First-principles data

## sinoite (disilicon dinitride oxide), -1.5% isotropic strain within the (010) plane
PET-OMat-S (machine-learned potential) results
ΔE vs. the undeformed cell: 5.662 meV per atom
average in-plane stress (σxx + σyy)/2 (tensile > 0): -4.915 GPa